MgZn4Se2Te3 in R3m by DFT-HSE06 → formation energy per atom -0.80 eV per atom
ZrWGeS6 in P3m1 by rVV10 → formation energy per atom -0.82 eV per atom
VPd7 in I4/mmm by DFT-r2SCAN → formation energy per atom -0.18 eV per atom
ZrMoGe4 in Cmmm by LAK → formation energy per atom -0.08 eV per atom
Mo3Ge4Si2 in C222 by DFT-HSE06 (remark: doubtful: it includes the strain energy of another functional's geometry) → formation energy per atom -0.23 eV per atom
CaY3 in Pmm2 by SCAN → formation energy per atom 0.10 eV per atom
TiNbCr4 in F-43m by RPA@r2SCAN → formation energy per atom -0.10 eV per atom
Mg3Ga2O6 in R3m by MACE-MPA-0+D3(BJ) (machine-learned potential) → formation energy per atom -2.47 eV per atom